[r2SCAN meta-GGA] CuPtZr4 (space group I422): modulus of rigidity = 25.7 GPa, Young's modulus = 72.4 GPa, ν = 0.41, calculated density = 8.79 g/cm^3, bulk modulus −V(∂P/∂V) = 131 GPa, elastic anisotropy (universal index) = 1.3
[r2SCAN meta-GGA] Al4Au2Pd3 (space group C2/m): electronic DOS at the Fermi energy = 0.23 per eV per atom